DFT results

At the r2SCAN level, RhNi2Zn3 in No. 123 shows a formation energy of -0.32 eV atom⁻¹.

According to HSE06, the (001) facet of Ni2B (dinickel boride) in No. 62 (film thickness 9.3 Å) has a D(E) averaged from about 0.2 eV below to about 0.2 eV above EF of 0.363 states/eV per atom.

At the LDA level, Ti-site Ca in A15 Ti3Au (1-in-24 replacement) shows a D(E) averaged from about 0.4 eV below to about 0.4 eV above EF of 1.232 states/eV per atom.

According to r2SCAN, the (11-20) facet of BaCa2Zn2Ga2 in No. 166 (film thickness 9.1 Å) has an average nearest-neighbor distance of 2.796 angstrom, a slab thickness between the outermost nuclei of 7.215 angstrom and a shortest nearest-neighbor distance of 2.493 angstrom.

At the HISS level, a (10-10) film of Ti3Ni3GeSi2 (about 10 Å thick (on the ordered crystal's own axes)) shows a WF of 3.58 eV.

At the HSEsol+SOC level, a neutral P-on-Sb antisite defect in Ga3AlP3Sb in No. 25 (32-atom host supercell) shows a computed largest Eg near the Fermi energy of 1.310 eV and a computed energy separation between the highest filled and lowest empty states of 1.310 eV.

According to optPBE-vdW, SrCa3Zn2 in No. 99 has a D(E) averaged from about 0.2 eV below to about 0.2 eV above EF of 0.820 states/eV per atom.

According to MN15-L, Sb-site Ge in CsNaCd2Sb2 in No. 164 (1-in-8 replacement) has a D(E) averaged from about 0.4 eV below to about 0.4 eV above EF of 0.282 states/eV per atom.

According to r2SCAN+SOC, the (100) facet of RhCu5 in No. 65 (film thickness 3.7 Å) has a WF of 4.81 eV.

At the HSE06 level, a neutral As-on-Al antisite defect (site 5 of 6) in Al6AsSb5 in No. 8 (48-atom host supercell) shows an average displacement of first-nearest-neighbor atoms away from the defect site of 0.115 angstrom and a displacement d_max of the most displaced host atom of 0.247 angstrom.

According to HSE06, Ag6InSb in No. 139 has a formation energy of 0.00 eV atom⁻¹.

In the lab, MgTiO3 (R-3) shows a band gap of 3.7 eV (298 K). According to LDA, geikielite (magnesium titanate) has a computed largest Eg near the Fermi energy of 3.592 eV and a computed energy separation between the highest filled and lowest empty states of 3.592 eV.

At the PBEsol level, the (010) facet of Ca2NiC2 in No. 164 (film thickness 8.9 Å) shows an average nearest-neighbor distance of 1.893 angstrom, a slab thickness between the outermost nuclei of 6.865 angstrom and a shortest nearest-neighbor distance of 1.309 angstrom.

At the r2SCAN level, N-site C (site 2 of 2) in Ti4N3 in No. 139 (doped with 6.67% carbon) shows a lattice constant a of 4.214 angstrom, a unit-cell parameter c of 8.517 angstrom, an average of the 6 shortest interatomic distances from the doping site of 2.115 angstrom and a relative change in volume per atom of 0.485 %.

According to PBEsol, the (110) facet of Zr5C2N3 in No. 139 (film thickness 4.6 Å) has a D(E) averaged from about 0.2 eV below to about 0.2 eV above EF of 0.411 states/eV per atom.

According to PBEsol, a neutral Co-on-Se antisite defect in CoPSe (cobalt phosphoselenide) in No. 198 (48-atom host supercell) has a computed energy separation between the highest filled and lowest empty states of 0.000 eV.

At the PBEsol level, Pt-site Pd (8-fold site) in LaPt4Ga6 in No. 187 (1-in-12 replacement) shows a D(E) averaged from about 0.4 eV below to about 0.4 eV above EF of 0.367 states/eV per atom.

At the TM level, MgLaNi2Ga2 in P-3m1 shows a D(E) averaged from about 0.2 eV below to about 0.2 eV above EF of 0.631 states/eV per atom.

At the HISS level, La substituting for Ba in Ba2SrAu in P4/mmm (1 in 16) shows a D(E) averaged from about 0.4 eV below to about 0.4 eV above EF of 0.884 states/eV per atom.

According to SevenNet-0+D3(BJ) (machine-learned potential), Zn substituting for Al (next to 4 Sb) in GaAl2PSb2 in P3m1 (1 in 18) has an energy of substitution of 0.11 eV.

According to HSE06, P-site Si in B4PAs2Sb in No. 25 (1-in-8 replacement) has a computed largest Eg near the Fermi energy of 1.231 eV and a computed energy separation between the highest filled and lowest empty states of 0.000 eV.

At the HSE12 level, the (10-10) facet of Mg3Sc3Pd2Au in No. 189 (film thickness 18.7 Å) (remark: doubtful: it includes the strain energy of another functional's geometry) shows a surface energy γ of 1.22 J/m².

According to PBEsol, Se substituting for Cl in Sr2HFCl2 in P-4m2 (1 in 16) has a total magnetization of the cell of 1 Bohr magnetons.

At the r2SCAN level, the (11-20) facet of KLiTlSb in No. 160 (film thickness 9.4 Å) shows an electron affinity of 2.83 eV.